Computed values

silicon, defect pair of tin at a substitutional site and hydrogen in an interstitial position (Sn_Si–Hᵢ), total spin moment of 0 μB in the +1 charge state and 1 μB in the 0 charge state, with a metastable structure in the +1 charge state / HSE06 (remark: one charge is never the lowest (negative U); such values missed their lab check) / Franck–Condon energy EFC in final charge state +1, from the ground-state geometry of initial charge state 0 0.10 eV / Huang–Rhys factor in charge state +1, starting from the geometry of charge state 0 8.2 / effective phonon frequency ħΩ for charge state +1 in the +1/0 configuration coordinate diagram 13 meV / Franck–Condon energy EFC in final charge state 0, from the ground-state geometry of initial charge state +1 0.14 eV / Huang–Rhys factor in charge state 0, starting from the geometry of charge state +1 9.1 / effective phonon frequency ħΩ for charge state 0 in the +1/0 configuration coordinate diagram 16 meV
S at the Cu/TiN coincidence phase boundary with (111) planes facing each other and Ti-terminated TiN, solute coverage 1 atom per 0.66 nm², 4:3 coincidence cell, 30° rotation, TiN strained -2.4% and -2.4% / PBEsol (remark: not checked against measurements; an idealized interface, with no sites tried inside the TiN) / solute binding energy at the most stable site relative to a substitutional site in bulk Cu, negative if bound -1.09 eV
a-InGaZnO₄ (low density, 4.75 g/cc), Ga atom (neighbours O at 1.85, 1.90, 2.03 and 2.18 Å; H at 1.55 Å; nearest metal In at 2.87 Å; 1.55 Å from the defect) at interstitial H (charge -1; as H on metal; nearest metals Ga at 1.6 Å, In at 2.6 Å, Zn at 2.7 Å, In at 3.4 Å and Ga at 3.6 Å) / HSE06 on r²SCAN geometries (remark: such values missed their lab check; a learned potential made the glass; usually not the lowest form at this charge) / C_Q (e²qQ/h) of ⁷¹Ga -36.5 MHz / quadrupolar asymmetry parameter ηQ 0.24
amorphous In-Zn-O with In:Zn = 2:1, O atom (neighbours Zn at 1.98 Å (which has 3 O), Zn at 2.09 Å (5 O), In at 2.20 Å (6 O), In at 2.23 Å (5 O); 2.45 Å from the defect) at an O vacancy (charge 0; the missing O was bonded to 3 In and 1 Zn; nearest metals In at 1.7 Å, Zn at 1.8 Å, In at 2.2 Å, In at 3.0 Å and In at 3.3 Å) / HSE06 ΔSCF on r²SCAN geometries (remark: not checked against measurements; a learned potential made the glass; it may ionize in a larger cell) / O 1s binding energy relative to the average for oxygen in the defect-free film -0.23 eV
rutile-structured TiO₂, (111) layer strained 25% of the way to a lattice match with RuO₂, symmetry C2/m, ideal rutile parent-cell axes, a ≤ b / r²SCAN+rVV10 (remark: this method missed its lab check; its symmetry isn't settled; r2SCAN+rVV10 missed a lab check of how strain shifts anatase's soft mode; undoped rutile TiO2 comes out much too soft) / soft-mode frequency along the a axis 107 cm^-1 / soft-mode frequency (E ∥ b) 107 cm^-1 / ω_soft (E ∥ c) 80 cm^-1 / soft-mode share of the a-axis lattice permittivity 0.56 / soft-mode fraction of the ionic dielectric tensor component ε_ion,bb 0.56 / soft-mode dielectric strength normalised to the sum over all polar phonons (E ∥ c) 0.29
the gas-phase dissociative ionization e⁻ + SeHI → SeI⁺ + H + 2 e⁻ / ωB97M-V//ωB97X-D3(BJ) (remark: not checked against measurements) / thermochemical threshold at 0 K 11.77 eV
hexagonal dinickel phosphide, at the r2SCAN equilibrium geometry / PBEsol / product of bulk resistivity and electron mean free path for current along a, with constant mean free path 11.5 ×10⁻¹⁶ Ω m² / c-axis ρ₀λ figure of merit in the constant-mean-free-path approximation 11.3 ×10⁻¹⁶ Ω m² / ρ×λ figure of merit (constant mean free path, from the isotropic average of the conductivity tensor) 11.4 ×10⁻¹⁶ Ω m²
Al₂O₃ (amorphous), reaction Al-O + H2S → Al-SH + H-O of one molecule with one Al-O bond, representative scissile bond of 1.75 Å, attacked Al center 4-fold coordinated by O, departing O 3-fold by Al, angled 123° and 132° from that bond / transition-state theory on r²SCAN+rVV10 (remark: not checked against measurements; a learned potential made the glass; other bonds change too; the search is unsure in glasses with a metal; includes the molecule's move from another atom, where it may react more easily; the attacked bond doesn't fully break; no tunnelling or back reaction) / log10(k/s⁻¹) at 400 °C, with the molecule already next to the bond -1.2 / log10(k/s⁻¹) at 900 °C, with the molecule already next to the bond 5.0
amorphous 1:1:2 indium-gallium-zinc oxide, Ga atom (with a share of the trapped electrons; neighbours O at 1.84, 1.89 and 1.98 Å; nearest metal Zn at 2.45 Å; 2.1 Å from the defect) at an O vacancy (charge 0; the missing O was bonded to 1 In, 1 Ga and 2 Zn; nearest metals Zn at 1.8 Å, Ga at 2.1 Å, In at 2.5 Å, Zn at 2.6 Å and Zn at 2.9 Å) / HSE06 ΔSCF on r²SCAN geometries (remark: not checked against measurements; a learned potential made the glass) / Ga 2p binding energy relative to the average for gallium in the defect-free film -0.85 eV
an isolated pair of neutral Kr and Rb atoms, lowest electronic state found, classical scattering by the repulsive part of the potential, by centre-of-mass energy / scalar-relativistic CCSD(T) (remark: not checked against measurements) / σMT(E = 100 eV) 5.35 Å² / σMT(E = 300 eV) 3.05 Å² / σMT(E = 1000 eV) 1.53 Å² / σMT(E = 3000 eV) 0.803 Å²
alpha-quartz silica (space group P3₂21), cadmium dopant on a silicon site (Cd_Si), total spin moment of 1 μB in the -1 charge state and 0 μB in the -2 charge state / r2SCAN / mass-weighted structural difference ΔQ = (Σ mi ΔR_i²)^½ between charge states -1 and -2 1.95 amu^½ Å / max. atomic displacement, -1/-2 0.19 Å
zinc-blende SiGe (space group F-43m), Nb on Si's site, an ordered alloy, net spin 1 μB at charge 0 and 2 μB at charge -1 / HSE06 / mass-weighted structural difference ΔQ = (Σ mi ΔR_i²)^½ between charge states 0 and -1 0.85 amu^½ Å / max. atomic displacement, 0/-1 0.03 Å
wurtzite-type CoO(0001) surface with a bridging OH coverage of 5.7 nm⁻² (model of the native oxide of Co), reaction [C2H3O2]* + HfCl4 → Cl* + [C2H3O2]HfCl3* at a full inhibitor layer of acetic acid (bound by AcOH + OH* → C2H3O2* + H2O; 5.7 per nm²), 1.40 nm² slab cell, gas phase at 10 Pa / transition-state theory on HSE06-D3(BJ)//r²SCAN+rVV10 (remark: not checked against measurements; a higher saddle may lie on the way; an unconfirmed saddle; with estimated vibrations) / Arrhenius activation energy for reaction from the adsorbed state (250 °C) 0.20 eV / base-10 logarithm of the unimolecular rate constant from the adsorbed state in s⁻¹ at 250 °C 11.2 / lg(rf / s⁻¹) per site, reverse reaction excluded, T = 250 °C 2.2
4H-SiC (space group P63mc), interstitial F next to interstitial O, 4H polytype, charge -1, Cs symmetry / PBEsol at r²SCAN's lattice / d(O–C) at the defect 1.426 Å / shortest F–Si bond length at the defect 1.870 Å
the gas-phase dissociative electron attachment e⁻ + GeHF2Cl → GeHF2 + Cl⁻ / PBE0-D3(BJ)//ωB97X-D3(BJ) (remark: not checked against measurements) / thermochemical threshold at 0 K 0.54 eV
boron arsenide (space group F-43m), 90° Shockley partial dislocation, Burgers vector 1/6⟨112⟩, line along ⟨110⟩, glide plane (111), core structure: glide set, with the double-period reconstruction, dipole array with cores 17 Å apart / r2SCAN (remark: not checked against measurements) / shortest B-As bond length at the As core 2.02 Å / d_max(B–As) at the As core 2.24 Å / d_min(As-As) at the As core 2.54 Å / longest As–As bond length in the As dislocation core 2.55 Å